GeSi5N8 in Pm, +1% uniaxial strain along [010]
functional: DFT (PBEsol)
theoretical E_g (direct): 4.051 eV

Pb3Ti2SnO9 in P4/mmm, at 12 GPa
functional: r2SCAN meta-GGA
theoretical E_g (direct): 2.064 eV